First-principles data

LiInSe2 (lithium indium diselenide) [P-4m2] was studied in DFT (LDA), where its lowest optical phonon at the zone centre (negative if imaginary) equals 56.65 cm⁻¹.